{"compound": "gas-phase ion-pair formation e⁻ + AlF3(PMe3) → AlF3⁻ + PMe3⁺ + e⁻", "method": "PBE0-D3(BJ)//ωB97X-D3(BJ)", "remark": "not checked against measurements", "reaction threshold energy from thermochemistry at 0 K [eV]": 8.15}
{"compound": "TiBr4 + SiH2I2 → TiBr3I + SiH2BrI TS (ligand exchange, gas phase)", "system": "singlet pathway", "method": "ωB97X-D3(BJ)", "imaginary-mode wavenumber (magnitude) [cm-1]": 93, "net charge of the first reactant fragment from Hirshfeld population analysis [e]": -0.04}